First-principles data

compound & symmetry & case & measured & functional & result \\
\hline
BaSrSb$_{3}$ & Imm2, No. 44 & - & - & r²SCAN+rVV10 & E$_{form}$ -1.0 eV per atom \\
BiSeBr & Pnma, No. 62 & - & - & r²SCAN+rVV10 with independent particles and r²SCAN+rVV10's gap & IPA optical dielectric constant 8.25; difference in optical absorption threshold between polarizations 0.27 eV \\
Li$_{6}$Tl$_{2}$P & Cmmm, No. 65 & - & - & DFT (r2SCAN) & E$_{form}$ -0.4 eV per atom \\
cubic ScN & - & - & - & r²SCAN+rVV10 & net magnetization 0.0 μ_B/atom \\
BaS & Cmcm, No. 63 & - & BaS (cubic, Fm-3m): density 4.25 g/cm³ (298 K); BaS (rock salt, Fm-3m): cohesive energy 214.6 kcal/mol & DFT (r2SCAN) & ρ 4.57 g/cc; energy above the lowest-energy combination of other phases 134 meV/atom; E$_{coh}$ 4.79 eV per atom \\
Cs$_{2}$PdSb$_{2}$ & Cmcm, No. 63 & temperature: 300 & - & r²SCAN+rVV10 & largest principal value of the r2SCAN BTE lattice thermal conductivity tensor at 300 K 0.57 W m⁻¹ K⁻¹; 300 K lattice thermal conductivity (LTC) in the lowest-κ direction from r2SCAN Boltzmann transport calculations 0.27 W m⁻¹ K⁻¹; κ$_{L}$ anisotropy (max/min) at 300 K from the r²SCAN phonon BTE 2.09; lattice contribution to the thermal conductivity at 300 K (directional average, single isotope per element, r2SCAN + BTE) 0.39 W m⁻¹ K⁻¹; average phonon broadening relative to mode frequency at 300 K from the BTE with the r2SCAN functional 5.3 %; relative coherence contribution to the lattice thermal conductivity at 300 K (BTE, r2SCAN) 20 % \\
BaHf(BO3)2 & R-3 & - & - & DFT (r2SCAN) & high-frequency dielectric constant ε$_{∞}$ (r2SCAN) 3.19 \\
La$_{2}$Yb & Immm, No. 71 & - & - & DFT (r2SCAN) & E$_{form}$ 0.0 eV per atom \\
Bi$_{2}$Sn$_{2}$Te$_{5}$ & P-3m1, No. 164 & - & - & r²SCAN+rVV10 & ρ 7.11 g/cc; energy above the lowest-energy combination of other phases 3 meV/atom; E$_{coh}$ 3.00 eV per atom \\
RaPt2O4 & I41/a & - & - & DFT (r2SCAN) & ρ 10.38 g/cc; energy above the lowest-energy combination of other phases 3 meV/atom; E$_{coh}$ 4.79 eV per atom; electronic density of states at the Fermi level N(E$_{F}$) 0.48 per eV per atom \\
LuAlF$_{6}$ & Fm-3m, No. 225 & - & - & PBE0 & calculated minimum direct energy gap 10.25 eV; ρ 4.28 g/cc \\
Li2BiSbO6 & R3 & - & - & hybrid DFT (HSE06) & calculated minimum direct energy gap 3.45 eV \\
AcCl3 & P63/m & - & - & DD-r²SCANH with spin-orbit coupling & DD-r2SCANH minimum direct gap minus fundamental gap 0.00 eV \\
PbSbTe & P-3m1, No. 164 & - & - & DFT (r2SCAN) & net magnetization 0.0 μ_B/atom \\
NaHTe & R3m, No. 160 & - & - & at 0 K, r²SCAN & largest clamped electro-optic coefficient 3.16 pm/V; max. n³r^S 26.4 pm/V; clamped (n³r/ε)_max with ε along the field 3.31 pm/V \\
MnF$_{4}$ & Pna2$_{1}$, No. 33 & temperature: 300 & - & Boltzmann equation in r²SCAN+U & lattice thermal conductivity anisotropy κ$_{max}$/κ$_{min}$ at 300 K (r2SCAN+U, BTE) 1.38; average phonon linewidth-to-frequency ratio at 300 K from the Boltzmann transport equation with r2SCAN+U 4.7 %; relative contribution of phonon coherences to the lattice thermal conductivity at 300 K (BTE, r2SCAN+U) 56 % \\
Rb$_{2}$ZnH$_{4}$ & Pnma, No. 62 & - & - & the Bethe-Salpeter equation (on r²SCAN's bands, from G0W0's gap) & calculated optical gap (first bright exciton, based on the G₀W₀ band gap) 5.86 eV \\
TlIrO$_{4}$ & P2/m, No. 10 & - & - & vdW-DF3-opt2 & E$_{form}$ -0.7 eV per atom \\
LiRuAs & P4/nmm, No. 129 & - & - & DFT (r2SCAN) & ρ 6.17 g/cc; energy above the lowest-energy combination of other phases -70 meV/atom; E$_{coh}$ 4.17 eV per atom; electronic density of states at the Fermi level N(E$_{F}$) 0.31 per eV per atom \\
Li2CuNbSe4 & P-42m & - & - & DFT (r2SCAN) & pressure coefficient of the mean refractive index 68.99 10⁻³ per GPa; highest photoelastic stress coefficient 24.6 per TPa; largest longitudinal-mode acousto-optic figure of merit 100.21 10⁻¹⁵ s³/kg \\
SrGe$_{2}$As$_{2}$ & R-3m, No. 166 & - & - & vdW-DF3-opt2 & ρ 5.28 g/cc; electronic density of states at the Fermi level N(E$_{F}$) 0.03 per eV per atom \\
CsPb2Nb3O10 & Pmc21 & - & - & DFT (r2SCAN) & electron density-of-states effective mass 1.75 m0; lightest principal electron mass 0.44 m0; energy separation to the next conduction band at the CBM 0.00 eV; DOS effective mass m$_{d}$* for holes 1.99 m0; minimum eigenvalue of the hole effective-mass tensor 0.56 m0; separation ΔE between the top valence band and the next lower band at the hole band edge 0.00 eV \\
NaMg$_{2}$PdPt$_{2}$ & P4/mmm, No. 123 & - & - & DFT (r2SCAN) & ρ 9.62 g/cc; energy above the lowest-energy combination of other phases 71 meV/atom; E$_{coh}$ 3.93 eV per atom; electronic density of states at the Fermi level N(E$_{F}$) 0.25 per eV per atom \\
K$_{2}$PbSnO$_{3}$ & P2$_{1}$, No. 4 & - & - & DFT (r2SCAN) & ρ 4.87 g/cc; E$_{coh}$ 3.82 eV per atom \\